First-principles data

compound	symmetry	functional	result	measured
rhombohedral Rb2Sn(OH)6	R-3, No. 148	the Wannier-Mott model (on r²SCAN's masses and permittivity)	binding energy of the exciton by the Wannier-Mott model 0.726 eV; radius of the exciton by the Wannier-Mott model 3.7 Å	-
CsAg(NO3)2	C2/m	r²SCANh	formation energy -0.68 eV per atom	-
cubic RhSbS	P213, No. 198	r²SCAN	density 7.62 g/cm³; energy above competing phases -129 meV/atom; cohesive energy 4.30 eV/atom	density 7.79 g/cm³ (pyrite type, 298 K, ordered, X-ray density)
cubic Ca6Sn2NF	Fm-3m, No. 225	phonons at Γ and the response to a field (r²SCAN)	static permittivity, as AMSET was given it 28.5; polar phonon's effective energy 25 meV	-
BaZnCl4	Pnna	Boltzmann equation in r²SCAN+rVV10	share of the lattice thermal conductivity that is tunnelling between modes at 300 K by the Boltzmann equation in r2SCAN 31.07 %; ratio of the best direction's lattice thermal conductivity to the worst's at 300 K by the Boltzmann equation in r2SCAN 1.49; lattice thermal conductivity in its worst direction at 300 K by the Boltzmann equation in r2SCAN 0.49 W/(m K); mean width of the phonons, as a share of their frequency, at 300 K by the Boltzmann equation in r2SCAN 5.63 %; mean lattice thermal conductivity at 300 K by the Boltzmann equation in r2SCAN 0.63 W/(m K)	-
(100)-oriented tetragonal Ba2S3 surface	I41md, No. 109	r²SCAN	surface energy 0.35 J/m²	-
monoclinic ordered MgSnAs1.5P0.5	C2, No. 5	r²SCAN+rVV10	lattice thermal conductivity along a at 300 K by the Boltzmann equation in r2SCAN 12.70 W/(m K); lattice thermal conductivity along b at 300 K by the Boltzmann equation in r2SCAN 11.45 W/(m K); lattice thermal conductivity along c at 300 K by the Boltzmann equation in r2SCAN 11.24 W/(m K); free path beyond which half of the heat is carried at 300 K by the Boltzmann equation in r2SCAN 197.5 nm; mean lattice thermal conductivity with one isotope of each element at 300 K by the Boltzmann equation in r2SCAN 12.24 W/(m K); share of the heat-carrying phonons' scattering that is by four-phonon collisions at 300 K by the Boltzmann equation in r2SCAN 9.5 %	-
TmNiSi2	Cmcm	linear response in r²SCAN	electron-phonon coupling λ 0.39	-
cubic HgFe2O4	Fd-3m, No. 227	r²SCAN+U	shear modulus 44 GPa; Young's modulus 121 GPa	-
(010)-oriented orthorhombic ScInTe3 surface	Cmc21, No. 36	r²SCAN+rVV10	surface energy 0.13 J/m²	-
tetragonal Ag2AlBS4	I-4, No. 82	r²SCAN	formation energy -0.62 eV per atom	-
tetragonal Cu2MgGeTe4	I-42m, No. 121	HSE06	volume 28.6 Å³ per atom	-